V2MnAl in Immm by r2SCAN meta-GGA -> abs(CQ) for Mn 29.8 MHz, highest ν_NQR(Mn) 8.78 MHz, EFG tensor eigenvalue Vzz for Al 1.28 ×10²¹ V/m², Al quadrupolar asymmetry parameter ηQ 0.22, abs(CQ) for Al 4.53 MHz, highest ν_NQR(Al) 1.34 MHz